Within DFT (PBEsol), IrCu (P-6m2) (+2.25% biaxial strain in the (0001) plane, other dimensions held) (remark: without LO-TO splitting) is found to have a highest Γ-point phonon frequency of 232 1/cm.
Within PET-MAD-S 1.6 (machine-learned potential), HgCd2MgSe4 (No. 38) (remark: without LO-TO splitting) is found to have a highest Γ-point phonon frequency of 280 1/cm.
Within PET-OMAD-S (machine-learned potential), AlIn2P2Sb (No. 44) (-0.75% biaxial strain in the (100) plane) (remark: without LO-TO splitting) is found to have a highest Γ-point phonon frequency of 375 1/cm.
Within CHGNet 0.3.0 (machine-learned potential), ordered GaP0.5As0.5 (No. 156) (at 1.5 GPa) (remark: without LO-TO splitting) is found to have a highest Γ-point phonon frequency of 271 1/cm.